With r²SCAN-D4/SMD//B3LYP-D4, we obtain for Si–O bond cleavage in Si(OSiH<sub>3</sub>)F<sub>2</sub>-OSiH<sub>3</sub> (a cluster model of SiO<sub>2</sub>) by H<sub>3</sub>PO<sub>4</sub> in aqueous solution (3 added explicit waters, c(etchant) = 1 mol/L, along the associative path) (remark: this method missed its lab check) a free-energy difference at 25 °C (first intermediate, an adduct, minus separated reactants) of 20.8 kJ/mol, a Gibbs free energy of the second transition state (H transfer) relative to the separated reactants at 25 °C of 41.0 kJ/mol and a G(INT3, adduct) − G(separated reactants) at 25 °C of 49.6 kJ/mol.
With ωB97M-V/SMD//B3LYP-D4, we obtain for the aqueous cleavage of the Si-O bond of Si(OH)F2-OH by HF (3 further explicit waters, etchant at 1 mol/L, associative path) (remark: this method missed its lab check) a free-energy difference at 25 °C (first intermediate, an adduct, minus separated reactants) of 12.0 kJ/mol, a ΔG(separated reactants → adduct Int2) at 25 °C of 11.1 kJ/mol and a Gibbs free energy of the product complex relative to the separated reactants at 25 °C of 13.9 kJ/mol.